Simulation summary

Compound, Symmetry, System, Functional, Result
trigonal Al₃BP₃Sb, "P3m1, No. 156", -, hybrid DFT (HSE06), V/N 20 Å3/atom
orthorhombic NbRuIrMo, "Pmmm, No. 47", keeping the NbRuIrCo lattice, HSEsol, calculated band gap 0.0 eV
trigonal Hf₂ZrTiN₄, "P3m1, No. 156", -, HSEsol, mean density of states in a window of roughly ±0.2 eV centred on E_F 0.257 states/eV per atom
orthorhombic SiSSe, "Ima2, No. 46", "+2% biaxial strain parallel to (010), zero out-of-plane strain", B1WC, calculated band gap 3.6 eV
hexagonal Nb₄AuAlC₂, "P-6m2, No. 187", -, DFT (r2SCAN), cell length a 3.145 angstrom; unit-cell edge length c 13.82 angstrom; calculated density 8.689 g/cm3; average nearest-neighbor distance 2.355 angstrom
tetragonal Cr₂RhAu₅, "I4/mmm, No. 139", -, WC, mean density of states in a window of roughly ±0.2 eV centred on E_F 0.698 states/eV per atom; degree of spin polarisation around E_F 75.01 %; maximum atom-resolved spin moment 3.556 μ_B
Cd3HgS2Se2, R3m, -, Stillinger-Weber (force field), min. optical phonon freq. at Γ (imag. as negative) 46.41 cm^-1
orthorhombic ordered SrSe₀.₂₅Te₀.₇₅, "Cmmm, No. 65", -, DD-PBE0, calculated band gap 2.8 eV